DFT results

crystal  symmetry  method  remark  result
C10H18N4O4S3  No. 2  r2SCAN+rVV10 shifted to the HSE06 gap  -  refractive index at 589 nm (at 39° from a) 1.67; refractive index at 589 nm (nearly perpendicular to the ac plane) 1.72; refractive index at 589 nm (at 28° from c) 1.81
Tl2Cr2AsS6  C2/m  r2SCAN + spin-orbit coupling  -  magnetic anisotropy constant 0.0066 MJ/m³; magnetic anisotropy energy 0.0051 meV per magnetic atom
Fr2LiMnH6  No. 164  r2SCAN  -  electron mass (in the ab plane) 2.0 m_e; electron mass (along c) 1.3 m_e
Sr2MgAl2  No. 71  r2SCAN  -  magnetisation 0.021 T; spin polarisation at Fermi level 4 %
Zr3NiGe2  No. 62  r2SCAN  -  mean Bader basin volume (Zr) 15.9 Å³; mean Bader basin volume (Ni) 16.1 Å³; mean Bader basin volume (Ge) 23.1 Å³
ScZrIn6  P4/mmm  r2SCAN  -  resistivity times mean free path along worst axis 18.5 ×10⁻¹⁶ Ω m²
KErMo2O8  No. 60  r2SCAN  4f levels left out  energy above hull 0.0 meV/atom; density 4.76 g/cm³
Ti10Ga6N  No. 162  r2SCAN  -  magnetisation 0.16 T; spin polarisation at Fermi level 2 %